Calculated properties

DFT (r2SCAN) gives SrCdZn2Sn (Imm2) a density of states within about 0.2 eV of the Fermi level of 0.357 states/eV per atom, a Drude plasma energy (mean over directions) of 5.470 eV and a resistivity times mean free path, ρλ (mean over directions) of 14.79 10⁻¹⁶ Ω m².